r2SCAN run on InSb in No. 71 (remark: doubtful: it includes the strain energy of another functional's geometry) finished: formation energy = -0.03 eV per atom [observed: InSb (zincblende, F-43m): formation enthalpy = -30.5 kJ/mol (300 K)]